Simulation summary

amorphous SiO2 with 4.1 OH per nm², reaction O-[C5H13O2Si]* + Hf(OtBu)4 → O-Hf(OtBu)3* + [C5H13O2Si]OtBu (Hf(OtBu)4 = tetrakis(tert-butoxo)hafnium) at a full inhibitor layer of trimethoxy(propyl)silane (bound by Si(nPr)(OMe)3 + H* → SiC5H13O2* + CH4O; 2.8 per nm²), less one molecule per cell,, 1.45 nm² cell / r2SCAN+rVV10 (remark: not checked against measurements; an unconfirmed saddle; crowded by its periodic images; one patch of a glass that a learned potential made; the slab has a lower form) / surface reaction barrier starting from the adsorbed state: 2.29 eV
hydrogen-terminated Si(110) surface, reaction Si3H8(g) + H* → SiH3* + Si2H6(g) (exchange with a surface group; the molecule's Si atom gives one of its own H atoms to the leaving group, and takes the surface's) at a surface Si atom, 1.25 nm² simulation cell / rev-vdW-DF2//r2SCAN+rVV10 (remark: not checked against measurements) / barrier height referenced to the adsorbed state: 1.66 eV / apparent activation energy (TS relative to the separated reactants): 1.30 eV / backward barrier from the adsorbed products: 1.67 eV / energetic span δE, max(E_j − E_i) with state j after state i, desorption included: 1.66 eV